Simulation summary

compound; space group; system; method; remark; result
c-indium sesquioxide; -; V_In-Zr_In associate, charge -2, on the In site with 6 O at 2.18 Å and the In site with 6 O at 2.13 to 2.23 Å, atom: O with 1 Zr at 2.06 Å and 2 In at 2.07 to 2.11 Å, 2.1 Å from the defect; r2SCAN ΔSCF; such values missed their lab check; "O 1s BE shift vs. pristine crystal -1.03 eV; O 1s BE shift due to initial-state effects, relative to the perfect lattice -1.22 eV; final-state contribution to the O 1s core-level shift relative to the perfect crystal 0.19 eV"
amorphous In-Zn oxide (In:Zn = 1:3); -; O atom (neighbours Zn at 1.94 Å (which has 5 O), Zn at 1.99 Å (4 O), Zn at 2.00 Å (4 O), Zn at 2.01 Å (4 O)), defect-free, quenched sample 3; LAK ΔSCF on r2SCAN geometries; "not checked against measurements; a learned potential made the glass"; core-electron binding energy shift ΔCEBE of O 1s from the O mean in the defect-free film 0.39 eV
amorphous In-Ga-Zn-O (In:Ga:Zn = 5:1:6); -; "O atom (neighbours Zn at 2.06 Å (which has 4 O), In at 2.09 Å (4 O), In at 2.12 Å (5 O); 2.04 Å from the defect) at an O vacancy (charge +2; the missing O was bonded to 4 In; nearest metals In at 1.8 Å, In at 2.2 Å, In at 2.2 Å, In at 2.8 Å and In at 3.6 Å)"; LAK ΔSCF on r2SCAN geometries; "not checked against measurements; a learned potential made the glass; includes a lasting rearrangement of the glass; without the cell's charged background, about 0.2 eV higher per unit of positive charge"; core-electron binding energy shift ΔCEBE of O 1s from the O mean in the defect-free film 0.24 eV
amorphous In-Ga-Zn-O (In:Ga:Zn = 3:1:2); -; random atom, defect-free; r2SCAN ΔSCF; "not checked against measurements; a learned potential made the glass"; "chemical shift of the O 1s binding energy with respect to its average in the defect-free film, averaged over the 5 O atoms bound to 2 In and 1 Zn -0.36 eV; chemical shift of the O 1s binding energy with respect to its average in the defect-free film, averaged over the 4 O atoms bound to 2 In and 2 Zn -0.10 eV; O 1s core-level shift (CLS) averaged over the 5 sites with 3 In as bonded neighbours and referenced to the mean O binding energy in the defect-free film -0.41 eV; chemical shift of the O 1s binding energy with respect to its average in the defect-free film, averaged over the 3 O atoms bound to 3 In and 1 Ga -0.38 eV; chemical shift of the O 1s binding energy with respect to its average in the defect-free film, averaged over the 11 O atoms bound to 3 In and 1 Zn -0.03 eV; average O 1s chemical shift for oxygen bonded to 1 In, 1 Ga and 1 Zn (7 sites, relative to the mean oxygen binding energy in the defect-free film) 0.08 eV"
amorphous In-Ga-Zn-O (In:Ga:Zn = 1:3:2); -; "O atom (neighbours Ga at 1.92 Å (which has 4 O), Ga at 1.97 Å (4 O), In at 2.18 Å (5 O); 2.51 Å from the defect) at an O vacancy (charge +2; the missing O was bonded to 1 In and 2 Ga; nearest metals Ga at 2.3 Å, In at 2.3 Å, Ga at 2.8 Å, Ga at 3.2 Å and Ga at 3.2 Å)"; r2SCAN ΔSCF; "not checked against measurements; a learned potential made the glass; without the cell's charged background, about 0.2 eV higher per unit of positive charge"; core-electron binding energy shift ΔCEBE of O 1s from the O mean in the defect-free film 0.55 eV
Si(001) with an overlayer of HfO₂; -; "O atom (bonded to 3 Hf at 1.99 to 2.32 Å; 3.3 Å from the defect's centre; 3.0 Å into the amorphous HfO2 from the interface) at an O vacancy (charge +2; 4.2 Å into the amorphous HfO2 from the interface) in a stack"; PBEsol ΔSCF on HSE06 geometries; "atoms' shifts narrowly missed their lab check; one small model of the interface; includes a wider rearrangement of the stack; atoms move off their sites; the defect has rebonded away from its first site; not converged with the cell's size"; "ΔEB(O 1s) relative to the same atom in the defect-free system 1.02 eV; O 1s chemical shift due to initial-state effects, relative to the same atom in the defect-free system 1.09 eV; final-state contribution to the O 1s core-level shift relative to the same atom without the defect -0.07 eV"
rutile stannic oxide; P4₂/mnm; Al_Sn, charge -1, atom: O with 1 Al at 1.95 Å and 2 Sn at 2.04 to 2.06 Å, 2.0 Å from the defect; PBEsol ΔSCF on r2SCAN geometries; such values missed their lab check; O 1s BE shift vs. pristine crystal -0.68 eV
amorphous In-Ga-Zn oxide (In:Ga:Zn = 4:2:3); -; O atom (neighbours Ga at 1.86 Å (which has 4 O), Ga at 1.88 Å (5 O), Zn at 2.04 Å (5 O), Ga at 2.31 Å (5 O)), defect-free, quenched sample 6; r2SCAN ΔSCF; "not checked against measurements; a learned potential made the glass"; core-electron binding energy shift ΔCEBE of O 1s from the O mean in the defect-free film 0.41 eV
clean (110)-oriented NiAl surface; -; "O atom (in CO; bonded to C) of reacted Cr(CO)6 (split into C5CrO5 (on Al and Ni) and CO (on Ni)), coverage 1.08 per nm²"; r2SCAN ΔSCF on r2SCAN+rVV10 geometries; "not checked against measurements; other products may be lower"; "O 1s XPS chemical shift referenced to O bonded to C in the free Cr(CO)₆ molecule after addition of the adsorbate-free surface's work function -2.76 eV; O 1s BE shift, initial-state part (adsorbate-free surface WF added, reference: O bonded to C in gas-phase Cr(CO)₆) -0.20 eV; final-state relaxation contribution to the O 1s chemical shift from oxygen bonded to carbon in the free Cr(CO)₆ molecule, vacuum-referenced by adding the adsorbate-free surface's work function -2.56 eV"
Si(001) with an overlayer of Si₄O₅N₂; -; "added O atom (bonded to 2 Si at 1.61 to 1.64 Å with an angle of 147°; 0.9 Å into the Si from the interface) at interstitial O (charge 0; 0.9 Å into the Si from the interface) in a stack"; PBEsol ΔSCF on HSE06 geometries; "atoms' shifts narrowly missed their lab check; one small model of the interface; includes this model's interface dipole"; "O 1s binding energy shift relative to the average inside the defect-free amorphous Si₄O₅N₂ -1.08 eV; initial-state term of the O 1s XPS chemical shift, measured from the mean peak position within the amorphous Si₄O₅N₂ layer of the model without the defect -0.10 eV; screening contribution to the O 1s binding-energy shift with respect to the average inside the a-Si₄O₅N₂ without the defect -0.98 eV"
a-InGaZnO₄ (cooling rate 3 K/ps); -; "O atom (neighbours Ga at 1.86 Å (which has 4 O), Zn at 1.98 Å (5 O), Ga at 2.09 Å (6 O), In at 2.39 Å (3 O); 3.49 Å from the defect) at an O vacancy (charge 0; the missing O was bonded to 1 In, 1 Ga and 2 Zn; nearest metals In at 1.5 Å, Ga at 1.8 Å, Zn at 2.2 Å, Zn at 2.7 Å and Ga at 3.5 Å)"; HSE06 ΔSCF on r2SCAN geometries; "not checked against measurements; a learned potential made the glass; includes a lasting rearrangement of the glass"; core-electron binding energy shift ΔCEBE of O 1s from the O mean in the defect-free film 0.12 eV
amorphous In-Ga-Zn-O (In:Ga:Zn = 2:2:1); -; O atom (neighbours Ga at 1.95 Å (which has 5 O), Ga at 2.05 Å (5 O), In at 2.19 Å (5 O), In at 2.29 Å (6 O)), defect-free, quenched sample 7; LAK ΔSCF on r2SCAN geometries; "not checked against measurements; a learned potential made the glass"; core-electron binding energy shift ΔCEBE of O 1s from the O mean in the defect-free film -0.14 eV